[HSE06 on r2SCAN geometries] amorphous gallium zinc oxide with an atomic Ga:Zn ratio of 1:5, O atom (neighbours Ga at 1.81 Å (which has 4 O), Zn at 1.93 Å (3 O), Zn at 1.96 Å (4 O); 2.93 Å from the defect) at an O vacancy (charge +1; the missing O was bonded to 1 Ga and 3 Zn; nearest metals Ga at 1.7 Å, Zn at 2.0 Å, Zn at 2.6 Å, Zn at 2.8 Å and Ga at 3.2 Å) (remark: not checked against measurements; a learned potential made the glass; this form is never the stable one in HSE06): isotropic hyperfine interaction constant of the ¹⁷O nucleus = -21.9 MHz, ¹⁷O hyperfine coupling A_xx (smallest-magnitude principal value) = -14.2 MHz, principal value of A(¹⁷O) with the second-largest magnitude = -14.3 MHz, oxygen-17 principal hyperfine parameter A of largest magnitude = -37.1 MHz
[LAK on r2SCAN geometries] reduced-density amorphous InGaZnO4 (ρ = 4.75 g cm⁻³), O atom (neighbours Zn at 1.94 Å (which has 4 O), Zn at 2.13 Å (4 O), In at 2.17 Å (4 O), In at 2.17 Å (5 O); 5.19 Å from the defect) at an O vacancy (charge +1; the missing O was bonded to 1 In, 1 Ga and 2 Zn; nearest metals Ga at 2.0 Å, In at 2.1 Å, Zn at 2.7 Å, Zn at 2.8 Å and In at 3.3 Å) (remark: not checked against measurements; a learned potential made the glass; this form is never the stable one in HSE06): isotropic hyperfine interaction constant of the ¹⁷O nucleus = -69.4 MHz, ¹⁷O hyperfine coupling A_xx (smallest-magnitude principal value) = -59.3 MHz, principal value of A(¹⁷O) with the second-largest magnitude = -59.6 MHz, oxygen-17 principal hyperfine parameter A of largest magnitude = -89.2 MHz
[r2SCAN] amorphous gallium zinc oxide with an atomic Ga:Zn ratio of 1:2, O atom (neighbours Zn at 1.92 Å (which has 3 O), Zn at 1.93 Å (4 O), Zn at 1.95 Å (4 O), Zn at 2.08 Å (5 O); 3.52 Å from the defect) at an O vacancy holding one H (charge 0; as H on metal; the missing O was bonded to 1 Ga and 3 Zn; nearest metals Zn at 1.7 Å, Zn at 2.0 Å, Zn at 2.1 Å, Ga at 2.2 Å and Zn at 3.3 Å) (remark: not checked against measurements; a learned potential made the glass; this form is never the stable one in HSE06): isotropic hyperfine interaction constant of the ¹⁷O nucleus = -50.3 MHz, ¹⁷O hyperfine coupling A_xx (smallest-magnitude principal value) = -40.7 MHz, principal value of A(¹⁷O) with the second-largest magnitude = -40.9 MHz, oxygen-17 principal hyperfine parameter A of largest magnitude = -69.2 MHz
[LAK on r2SCAN geometries] amorphous In-Zn oxide (In:Zn = 1:3), O atom (neighbours Zn at 1.88 Å (which has 3 O), Zn at 1.92 Å (4 O), Zn at 1.98 Å (4 O); 3.53 Å from the defect) at an O vacancy holding one H (charge 0; as H on metal; the missing O was bonded to 1 In and 3 Zn; nearest metals Zn at 1.6 Å, In at 2.1 Å, Zn at 2.1 Å, Zn at 2.1 Å and Zn at 3.1 Å) (remark: not checked against measurements; a learned potential made the glass; it may ionize in a larger cell; this form is never the stable one in HSE06): isotropic hyperfine interaction constant of the ¹⁷O nucleus = -32.1 MHz, ¹⁷O hyperfine coupling A_xx (smallest-magnitude principal value) = -23.2 MHz, principal value of A(¹⁷O) with the second-largest magnitude = -23.4 MHz, oxygen-17 principal hyperfine parameter A of largest magnitude = -49.8 MHz
[LAK on r2SCAN geometries] amorphous gallium zinc oxide with an atomic Ga:Zn ratio of 1:1, O atom (neighbours Ga at 1.85 Å (which has 4 O), Zn at 1.98 Å (4 O), Zn at 2.00 Å (3 O), Zn at 2.27 Å (5 O); 5.92 Å from the defect) at an O vacancy holding one H (charge 0; as H on metal; the missing O was bonded to 2 Ga and 1 Zn; nearest metals Ga at 1.9 Å, Ga at 2.0 Å, Zn at 3.4 Å, Ga at 3.7 Å and Ga at 3.7 Å) (remark: not checked against measurements; a learned potential made the glass; this form is never the stable one in HSE06): isotropic hyperfine interaction constant of the ¹⁷O nucleus = -50.4 MHz, ¹⁷O hyperfine coupling A_xx (smallest-magnitude principal value) = -42.5 MHz, principal value of A(¹⁷O) with the second-largest magnitude = -42.8 MHz, oxygen-17 principal hyperfine parameter A of largest magnitude = -66.1 MHz
[HSE06 on r2SCAN geometries] amorphous indium gallium oxide with an atomic In:Ga ratio of 2:1, O atom (neighbours Ga at 1.82 Å (which has 5 O), In at 2.08 Å (5 O), In at 2.27 Å (5 O); 3.35 Å from the defect) at an O vacancy with one H 2.7 Å away (charge 0; as H on metal; the missing O was bonded to 2 In and 2 Ga; the metals nearest to the vacant site are In at 1.9 Å, Ga at 2.1 Å, In at 2.2 Å, Ga at 2.5 Å and Ga at 3.6 Å) (remark: not checked against measurements; a learned potential made the glass; this form is never the stable one in HSE06): isotropic hyperfine interaction constant of the ¹⁷O nucleus = -32.6 MHz, ¹⁷O hyperfine coupling A_xx (smallest-magnitude principal value) = -25.6 MHz, principal value of A(¹⁷O) with the second-largest magnitude = -25.8 MHz, oxygen-17 principal hyperfine parameter A of largest magnitude = -46.5 MHz